At the GGA-PBEsol level, cluster of 4 Bi atoms on Rh(111) (energetically preferred flat adsorption geometry) shows a r_min(Bi-Bi) within the cluster of 3.30 Å, a d_min(Rh_surf) of 2.62 Å, a net Bader charge of the cluster of 1.51 e, a net Hirshfeld spin moment of the cluster of 0.0 μB and a binding energy of the cluster to the surface, relative to the free cluster in the same frozen geometry (positive if bound) of 14.90 eV.
According to r²SCAN+rVV10, a 4-atom Bi cluster on monolayer MoSe2 (lowest heaped or upright form) has a r_min(Bi-Bi) within the cluster of 2.98 Å, a d_min(Se_surf) of 3.81 Å, a net Bader charge of the cluster of 0.16 e, a net Hirshfeld spin moment of the cluster of 0.0 μB and a binding energy of the cluster to the surface, relative to the free cluster in the same frozen geometry (positive if bound) of 0.73 eV.
At the r²SCAN+rVV10 level, a 5-atom Bi nanocluster on the hydroxylated α-Al2O3(0001) surface carrying 15.3 bridging OH per nm² (energetically preferred flat adsorption geometry) (remark: the flat form isn't level) shows a r_min(Bi-Bi) within the cluster of 2.84 Å, a d_min(H_surf) of 2.72 Å, a net Bader charge of the cluster of 0.11 e, a net Hirshfeld spin moment of the cluster of 0.9 μB and a binding energy of the cluster to the surface, relative to the free cluster in the same frozen geometry (positive if bound) of 1.19 eV.